Simulation summary

P-6m2 WC(10-10) on P-4m2 InGaSb2(001) [zincblende (100)] by r2SCAN+rVV10 -> minimum distance across the interface d_min 2.13 Å, dipole potential step across the interface 1.10 eV
P21/m ZrTe3(10-1) on F-43m HfPdSn(110) by r2SCAN+rVV10 -> minimum distance across the interface d_min 2.65 Å, dipole potential step across the interface 0.35 eV